trigonal Cs₂Bi₂Ga₂O₇ in P-3m1, #164 by r2SCAN -> energy above hull 0.0 meV/atom, cohesive energy 4.16 eV/atom, density 5.69 g/cm³, formation energy with spin-orbit coupling -1.682 eV/atom
tetragonal MnTi₂O₄ in I4₁/a, #88 by r²SCAN+U -> electrons per atom (filled shells, Mn 3d) 5.2, band centre from the valence band top (filled shells, Mn 3d) -3.95 eV, electrons per atom (filled shells, Ti 3d) 2.1, band centre from the valence band top (filled shells, Ti 3d) -3.47 eV, electrons per atom (filled shells, O 2p) 5.1, band centre from the valence band top (filled shells, O 2p) -5.27 eV
monoclinic C₁₀H₈Br₂CuI₂N₂ in C2/c, #15 by r²SCAN+rVV10 -> mean Bader basin volume (N) 11.7 Å³, mean Bader basin volume (H) 6.5 Å³, mean Bader basin volume (Cu) 12.6 Å³, mean Bader basin volume (C) 10.8 Å³, mean Bader basin volume (I) 46.2 Å³, mean Bader basin volume (Br) 36.9 Å³
monoclinic Li₃Cu₄CrO₈ in C2/m, #12 by r²SCAN+U -> site moments (Cr) 1.98 μB
monoclinic Na₂ThTe₃ in C2/m, #12 by r²SCAN+rVV10 -> computed band gap 2.02 eV
monoclinic K₂GaF₅ in C2/m, #12 by r2SCAN -> mean electron mass 0.60 m_e
SnGe2Cl6 in C2/c by r²SCAN+rVV10 -> electrons per atom (filled shells, Sn 5s) 1.9, band centre from the valence band top (filled shells, Sn 5s) -4.23 eV, electrons per atom (filled shells, Sn 5p) 1.4, electrons per atom (filled shells, Ge 4s) 1.9, band centre from the valence band top (filled shells, Ge 4s) -5.69 eV, electrons per atom (filled shells, Ge 4p) 1.6
tetragonal BaAu₄Bi₄ in P4₂/nmc, #137 by r²SCAN+rVV10 -> nearest neighbours (Au–Au) 2.76 Å, nearest neighbours (Au–Bi) 2.88 Å, nearest neighbours (Ba–Bi) 3.88 Å
MgAl2 in I41/amd by r2SCAN -> colour CIELAB (L*) 95, colour CIELAB (a*) -1, colour CIELAB (b*) -1, colour CIELAB (C*) 1
monoclinic Ir₂CuZn in C2/m, #12 by r2SCAN -> elastic constant (C46) 25.9 GPa
rhombohedral Ca₃Au₄Sn in R-3m, #166 by r2SCAN (remark: metallic, and in good metals electrons carry most of the heat) -> bulk over shear modulus 3.78, longitudinal sound speed 2.97 km/s, transverse sound speed 1.31 km/s, mean sound speed 1.48 km/s, Debye temperature 156 K, minimum lattice thermal conductivity 0.39 W/(m K)
orthorhombic MnVO₄ in Imma, #74 by r²SCAN+U -> bulk over shear modulus 1.80, longitudinal sound speed 7.10 km/s, transverse sound speed 4.02 km/s, mean sound speed 4.47 km/s, Debye temperature 606 K, minimum lattice thermal conductivity 1.8 W/(m K)
V2Cr2Al in R-3m by r2SCAN -> absorption of a small sphere in water (400 to 700 nm) 8.0 μm²/μm³, absorption of a small sphere in water (700 to 1350 nm) 5.1 μm²/μm³
K2CuUCl8 in P2/m by r²SCAN+U -> band centre from the valence band top (filled shells, U 5f) -2.55 eV, electrons per atom (filled shells, Cl 3p) 5.4, band centre from the valence band top (filled shells, Cl 3p) -3.16 eV
cubic PdPtCuSb in F-43m, #216 by r2SCAN -> states at Fermi level with spin-orbit coupling 0.43 per eV per atom
monoclinic Gd₂Mo₃O₁₂ by r2SCAN -> elastic constant (C46) 1.1 GPa